Simulation summary

## m-ZrO2, silicon–oxygen defect pair (Si(Zr)–O(i)), charge +1, spin 1/2, about C1 symmetry, nucleus: Zr with 8 O at 2.04 to 2.71 Å, 2.71 Å from the atom with the most spin
r²SCAN on HSE06 geometries results
remark: the isotropic part lacks core polarization; in a test radical the isotropic part was over 25% off the all-electron value
⁹¹Zr anisotropic hyperfine coupling constant b (A∥ = a + 2b): 0.31 MHz